First-principles data

HSE06 gives P_i diffusion in zinc-blende CdTe (space group F-43m, No. 216) (1+ charge state) (remark: At the highest saddle the closed shell isn't the lowest electronic state) a 3D migration barrier of 0.74 eV.